r2SCAN on HSE06 geometries gives the tungsten–tin complex (W_Hf–Sn_Hf) in monoclinic hafnium(IV) oxide [P21/c] (charge -2, spin 1, about C1 symmetry, nucleus: O with 3 Hf at 2.08 to 2.35 Å and 1 W at 2.21 Å, 2.21 Å from the atom with the most spin) (remark: in a test radical the isotropic part was over 25% off the all-electron value) a Fermi contact hyperfine coupling a_iso of ¹⁷O of -3.17 MHz and an anisotropic ¹⁷O hyperfine coupling constant b (A∥ = a + 2b) of -2.18 MHz.